Calculated properties

Crystal & Space group & System & Functional & Remark & Average nearest-neighbor outward relaxation at the defect site [Å] & max. displacement of host atoms [Å] \\
\hline
ordered AlAs$_{0.5}$Sb$_{0.5}$ & Pm & neutral point defect $\mathrm{Va_{Al}}$ (site 3 of 6), 24-site supercell & r²SCAN & - & -0.171 & 0.218 \\
La$_{2}$YLuO$_{6}$ & R3 & neutral point defect $\mathrm{Y_{La}}$ (site 1 of 2), 30-site supercell & r²SCAN & - & -0.114 & 0.172 \\
PdAu$_{6}$Cu & P4/mmm & neutral point defect $\mathrm{Cu_{Pd}}$, 32-site supercell & r²SCAN & - & -0.026 & 0.030 \\
ordered In$_{0.75}$Al$_{0.25}$N & Amm2 & neutral point defect $\mathrm{Va_{N}}$ (next to 2 Al and 2 In), 32-site supercell & r²SCAN & - & 0.145 & 0.408 \\
La$_{3}$Pt$_{4}$Ge$_{2}$ & C2/m & neutral point defect $\mathrm{Va_{La}}$ (site 1 of 2), 27-site supercell & GGA-PBEsol & doubtful: the cell's symmetry or starting geometry may have kept it from a lower structure & -0.330 & 0.885 \\
YScIn2N4 & P2/m & neutral N vacancy (next to 3 In, 2 Sc and 1 Y), 32-atom cell & r²SCAN & - & 0.018 & 0.149 \\
ordered CdS$_{0.75}$Se$_{0.25}$ & Pm & neutral point defect $\mathrm{Va_{S}}$ (site 3 of 3), 32-site supercell & HSE & - & -0.245 & 0.747 \\
Ca$_{6}$InO$_{8}$ & Fm$\bar{3}$m & neutral point defect $\mathrm{Va_{O}}$ (6-fold site), 30-site supercell & r²SCAN & - & 0.149 & 0.176 \\